Computed values

Tetrakis(ethylmethylamido)hafnium adsorbed on a full inhibitor layer of butylphosphonic acid (bound by BuPO3H2 → PC4H10O3* + ½ H2; 5.7 per nm²) on bare ruthenium(0001) (surface cell area 1.57 nm²) was studied in optB88-vdW//r2SCAN+rVV10 (remark: not checked against measurements; the reference layer relaxed to a lower form), where its molecular ΔE_ads (negative for binding) equals -0.93 eV. Within r2SCAN+rVV10, the etch step (*O)2SiF2 + CHF3(g) → (*O)SiF3 + *OCHF2 (CHF3 breaking the Si-O back bond; once the site has reacted with 1 HF) on amorphous SiO2 with 4.1 OH per nm² (at the Si that starts bonded to F at 1.57, F at 1.58, O at 1.60 and O at 1.61 Å, whose 1.61 Å bond breaks, 1.45 nm² cell) (remark: one patch of a glass that a learned potential made; one site of one small amorphous model; the saddle may be that of another motion; the surface is metastable, as it has a lower form; charges from the smooth valence density) is found to have a net atomic charge of the reacting Si in the TS from Bader analysis of 3.29 e, a net atomic charge of the reacting O in the TS from Bader analysis of -1.57 e, a net atomic charge of the reacting C in the TS from Bader analysis of 1.62 e and a net atomic charge of the reacting F in the TS from Bader analysis of -0.84 e. Within LC-ωPBE + transition-state theory with a kT/h prefactor, a •N=Si2 center near the Si3N4 interface with polar Al0.25Ga0.75N surfaces (3.3 Å into the amorphous Si3N4 from interface 1, the metal face, (0001), of Al0.25Ga0.75N against Si3N4, total charge 0, reaction: N• + H2 → N-H + H) (remark: one path at one site in one model; not checked against measurements) is found to have a common logarithm of the forward rate coefficient in s⁻¹, with zero-point correction, at 125 °C of 10.2, a common logarithm of the forward rate coefficient in s⁻¹, with zero-point correction, at 400 °C of 11.5, a zero-point-corrected log10 of the reverse reaction rate in s⁻¹ at 125 °C of 1.0 and a zero-point-corrected log10 of the reverse reaction rate in s⁻¹ at 400 °C of 6.1. Within r²SCAN, a N vacancy adjacent to antisite Si on the N sublattice (V_{N}–Si_{N}) in β-Si3N4 in P6_3/m, No. 176 (3-fold Si-coordinated N site (mean distance 1.73 Å) and 3-fold Si-coordinated N site (mean distance 1.74 Å), total magnetic moment 1 μB for q = +3 and 0 μB for q = +2) (remark: the pair isn't bound at some charges; one charge would lose its carrier to a band; such values missed their lab check) is found to have a ħω_eff, charge state q = +3, along the +3/+2 configuration coordinate of 48 meV, an E(q = +2, R_eq of q = +3) − E(q = +2, R_eq of q = +2) of 0.63 eV, a S_HR in charge state +2, from the geometry of charge state +3 of 9.6, a ħω_eff, charge state q = +2, along the +3/+2 configuration coordinate of 53 meV and an emission FWHM at 0 K for electron capture in charge state +3 of 0.53 eV. Within r2SCAN+rVV10, hexafluorobutadiene adsorbed on bare cubic TaN(100), distorted (molecularly adsorbed at 0.65 per nm²) (remark: the thin slab distorts; the surface is metastable, as it has a lower form; at best metastable, as a reacted form is lower in r2SCAN+rVV10) is found to have a distortion energy of the surface on adsorption of 0.65 eV, a distortion energy of the adsorbate, E_dist,ads of 4.10 eV, an interaction energy of the strained adsorbate and surface in the distortion/interaction analysis of -8.20 eV and a non-local van der Waals contribution to the adsorption energy of -0.65 eV. Within r2SCAN-D4/SMD//B3LYP-D4, the aqueous Ge(SiH3)(OH)2-SiH3 + HF2⁻ reaction (Ge–Si cleavage, SiGe cluster model) (no further explicit waters, etchant at 1 mol/L, associative path) (remark: this method missed its lab check; with so few waters the separated reactants lie too high, so the etchant seems too reactive; ωB97M-V's barriers for Ge and SiGe are far above those from measured etch rates) is found to have a largest free energy barrier at 25 °C measured from the reactants or any preceding minimum of 117.7 kJ mol⁻¹ and a log10 of the pseudo-first-order Eyring rate constant per bond in s⁻¹ at 25 °C and 1 mol/L etchant of -7.8. Ru_Ta in a-Ni50Ta50 (mean of the per-site values) was studied in PBEsol on r2SCAN geometries (remark: not checked against measurements; a learned potential made the glass; only 2 sites gave a value), where its substitution energy relative to bulk Ru and bulk Ta equals -0.50 eV. Within rev-vdW-DF2, the reaction Mo((CH3)3CN)2* + O* → Mo(CH3C(CH2)(CH3)N)((CH3)3CN)* + OH* on Mo(321) (remark: this method missed its lab check) is found to have a reaction barrier referenced to the separately adsorbed reactants of 1.15 eV.